Computed values

| formula | symmetry | method | result |
|---|---|---|---|
| tetragonal HfCu$_4$Zn$_5$ | #123 | DFT (r2SCAN) | nearest neighbours (Cu–Zn) 2.53 Å; nearest neighbours (Hf–Zn) 2.88 Å |
| cubic Y$_3$Pd$_{20}$Ge$_6$ | #225 | DFT (r2SCAN) | nearest neighbours (Pd–Ge) 2.45 Å; nearest neighbours (Y–Pd) 2.83 Å |
| rhombohedral PbInSeI | #160 | r²SCAN+rVV10 | nearest neighbours (Pb–Se) 3.00 Å; nearest neighbours (In–Se) 3.11 Å; nearest neighbours (Pb–I) 3.33 Å |
| MgMnV(PO4)2F2 | P-1 | r²SCAN+U | nearest neighbours (P–O) 1.53 Å; nearest neighbours (V–O) 1.85 Å; nearest neighbours (V–F) 1.95 Å; nearest neighbours (Mg–O) 2.02 Å; nearest neighbours (Mn–O) 2.08 Å |